Calculated properties

[G₀W₀@r2SCAN] thorium tantalum oxide (ThTa2O7) in No. 12 (remark: or more): electron mass by G0W0, in the heaviest direction = 50 mₑ
[G₀W₀@r2SCAN] potassium tetratitanate (K2Ti4O9) in No. 12 (remark: or more): electron mass by G0W0, in the heaviest direction = 50 mₑ